Q: What does HSE06 on r2SCAN geometries give for an O atom (neighbours Ga at 1.87 Å (which has 4 O), Ga at 1.88 Å (4 O), Zn at 2.01 Å (3 O); 2.83 Å from the defect) at an O vacancy (charge +1; the missing O was bonded to 1 In and 3 Zn; nearest metals In at 1.6 Å, Zn at 1.9 Å, Zn at 2.3 Å, Zn at 2.4 Å and Ga at 3.6 Å) in a-InGaZnO₄ (cooling rate 270 K/ps) (remark: not checked against measurements; a learned potential made the glass; this form is never the stable one in HSE06)?
A: The ¹⁷O isotropic hfcc is -38.8 MHz, the oxygen-17 principal hyperfine parameter A of smallest magnitude is -26.7 MHz, the intermediate-magnitude principal value of the ¹⁷O hyperfine tensor is -26.8 MHz and the largest-magnitude principal value of the ¹⁷O hyperfine tensor is -62.9 MHz.